First-principles data

DFT (PBE) gives orthorhombic NbTaN2 (space group Pmm2, no. 25) ((001) in-plane biaxial strain of +3%, no out-of-plane cell relaxation) (remark: doubtful) a D(E) averaged from about 0.2 eV below to about 0.2 eV above E_F of 0.047 states/eV per atom.
DFT (PBEsol) predicts that rhombohedral Sn4S5Se3 (space group R3m, no. 160) (-2.25% axial strain in the [1-100] direction) has an energy difference ΔE with respect to the unstrained lattice of 2.714 meV atom⁻¹ and a σ (uniaxial, tension positive) of -1.547 GPa.
PET-MAD-S 1.6 (machine-learned potential) predicts that chalcopyrite ZnSiAs2 (space group I-42d, no. 122) ((100) in-plane biaxial strain of -3%) has an energy difference ΔE with respect to the unstrained lattice of 14.74 meV atom⁻¹ and a half-trace of the in-plane stress tensor (compression negative) of -3.798 GPa.
DFT-LDA predicts that rhombohedral Bi2Te3 (space group R-3m, no. 166) ((0001) in-plane biaxial strain of -0.8%) has a min. optical phonon freq. at Γ (imag. as negative) of 43.51 cm-1.
SCAN predicts that 4H-SiC ((0001) in-plane biaxial strain of +1.5%, no out-of-plane cell relaxation) has a directionally averaged hole effective mass (harmonic mean) of 0.574 m0. Measurements on unstrained SiC (4H, P63mc) find a hole mass of 1 m_e (300 K).
rigid-ion Morse (force field) predicts that orthorhombic SnSiO4 (space group Fmmm, no. 69) has a min. optical phonon freq. at Γ (imag. as negative) of -80.96 cm-1.
PBE+D3 gives 4H-SnS2 a V/N of 23.3 Å³ per atom.
DFT (PBEsol) gives tetragonal ZrHfN2 (space group P4/mmm, no. 123) ((001) in-plane biaxial strain of -1%) a V/N of 11.4 Å³ per atom.
TPSS predicts that trigonal Ge2SbGaTe5 (space group P3m1, no. 156) ((0001) in-plane biaxial strain of +1%) has a calculated band gap of 0.00 eV.
DFT (PBE) predicts that orthorhombic SnTiPb2O6 (space group Pmm2, no. 25) has a directionally averaged hole effective mass (harmonic mean) of 0.738 m0.
PET-OMAD-S (machine-learned potential) gives monoclinic Nb3AsP2 (space group C2, no. 5) ((100) in-plane biaxial strain of +2.4%) a V/N of 16.6 Å³ per atom.
PBE+rVV10L gives monoclinic Pt2VSe6 (space group C2/m, no. 12) a net magnetic moment μ of 0.16 μB/atom.
DFT (PBEsol) gives orthorhombic NiPtCoFe (space group Pmmm, no. 47) a V/N of 12.0 Å³ per atom.
DFT (PBEsol) predicts that orthorhombic Sn3HfO8 (space group Fmm2, no. 42) (at 3 gigapascals) has a calculated E_g (direct) of 2.798 eV.
MACE-MPA-0+D3(BJ) (machine-learned potential) gives tetragonal SnZrSr2O6 (space group P4/m, no. 83) a B_0 of 147 GPa.
r²SCAN+rVV10 gives Pb2ZrGeO6 (space group Amm2) a directionally averaged hole effective mass (harmonic mean) of 0.544 m0, a VRH shear modulus G of 48.82 GPa, an E_Hill of 127.7 GPa, a ν_VRH of 0.308 and an isotropic aggregate V_P of 4.610 km/s.